Calculated properties

compound; case; theory; remark; calculated E_gap (counting any defect levels) [eV]
La,Ta-codoped polar orthorhombic Hf0.5Zr0.5O2 (Pca2₁) with 3.12% La and 3.12% Ta on the cation sites; stress-free, Hf15Zr15LaTaO64 SQS supercell, one configuration; HSE; not checked against measurements; 5.37
antipolar Pbca phase of HfO2 with 12.5% cation-site Ta and 6.25% anion-site N substitution; stress-free, Hf28Ta4O60N4 SQS supercell, one configuration; LDA; not checked against measurements; 2.87